hexagonal WMo3N4 (P-6m2), Cl_{N} center (next to 6 Mo), 1-in-16 replacement
functional: DFT (LDA)
a: 2.850 Å
unit cell dimension c: 11.41 Å
average distance from the dopant site to its 6 nearest neighbors: 2.306 Å
ΔV/V (per-atom volumes): 2.867 %

monoclinic magnesium metasilicate (MgSiO3) (C2/m), (1 0 0) facet, 10.3 Å thick layer
functional: DFT-PBEsol
ionisation energy: 6.53 eV